Computed values

At the r2SCAN+rVV10 level, SiMe4 adsorbed on bare hexagonal La2O3(0001) (coverage 0.83 per nm², intact) shows a shortest H_ads–La_surf bond distance of 2.88 Å.